Calculated properties

zinc-blende InP [F-43m], Be on In's site next to P on In's site, charge 0, Cs symmetry
functional: r2SCAN
remark: further local modes may be missing
mean Be–P distance over 3 neighbors of the defect Be atom in a 64-site cell with one k-point: 2.253 Å
interatomic distance d_P–P from the defect P, averaged over 3 adjacent P atoms (single-k-point calculation, 64-site supercell): 2.293 Å
total spin moment m_spin: 1 μB